DFT results

1. reaction Ru(CH2CHCHCH2)(PhEt)* → Ru(PhEt)* + CH2CHCHCH2* on Ru(0001), PhEt: ethylbenzene: harmonic transition-state theory on r²SCAN+rVV10//rev-vdW-DF2 (remark: the same calculation in rev-vdW-DF2 missed its lab check on barriers; a bond is so stretched that an adsorbate may be little more than its pieces; DFT didn't follow the whole path) log10 of the rate constant of the forward reaction in s⁻¹ at 200 °C 6.7, log10 of the rate constant of the forward reaction in s⁻¹ at 300 °C 7.6, log10 of the rate constant of the forward reaction in s⁻¹ at 400 °C 8.2
2. reaction Sc(Me-amd)Cp2* → Sc(CH3NC(CH3)NCH2)Cp2* + H* on Al/Sc-terminated Al3Sc(111) precovered with 6.9 CH3 per nm², 2.03 nm² cell, Me-amd: N,N'-dimethylacetamidinate: harmonic transition-state theory on RPBE//rev-vdW-DF2 (remark: may be too fast, as any rise to the separated fragments isn't counted; the reactant is unbound in this method, so this means little) log10 of the rate constant of the forward reaction in s⁻¹ at 200 °C -9.6, log10 of the rate constant of the forward reaction in s⁻¹ at 300 °C -5.8, log10 of the rate constant of the forward reaction in s⁻¹ at 400 °C -3.1
3. the reaction MeCpH* → (MeCp)* + H* on Hf/N-terminated HfN(100), MeCpH: 1-methylcyclopentadiene: harmonic transition-state theory on r²SCAN+rVV10//rev-vdW-DF2 (remark: the same calculation in rev-vdW-DF2 missed its lab check on barriers) log10 of the rate constant of the forward reaction in s⁻¹ at 200 °C 7.0, log10 of the rate constant of the forward reaction in s⁻¹ at 300 °C 8.2, log10 of the rate constant of the forward reaction in s⁻¹ at 400 °C 9.0, log10 of the reverse rate constant in s⁻¹ at 300 °C, per site at unit coverages 0.2, log10 of the probability of reaction per surface impingement from the gas at 300 °C 0.0
4. the reaction cyclo[CH(SiH2)CHCHCHCH]* → (Cp)* + SiH2* on Co/Si-terminated CoSi2(110): harmonic transition-state theory on r²SCAN+rVV10//rev-vdW-DF2 (remark: the same calculation in rev-vdW-DF2 missed its lab check on barriers) log10 of the rate constant of the forward reaction in s⁻¹ at 200 °C 6.5, log10 of the rate constant of the forward reaction in s⁻¹ at 300 °C 7.8, log10 of the rate constant of the forward reaction in s⁻¹ at 400 °C 8.7, log10 of the reverse rate constant in s⁻¹ at 300 °C, per site at unit coverages 6.8